Simulation summary

additional CH3 adsorbed on Al/Ni-terminated NiAl(110) precovered with 7.5 CH3 per square nanometre, in-plane cell area 0.94 nm² | rev-vdW-DF2 (remark: the layer rearranges into a lower form than its reference) | d(C_ads–Al_surf), shortest 2.16 Å | d(C_ads–Ni_surf), shortest 2.26 Å | intra-adsorbate C–H bond length 1.11 Å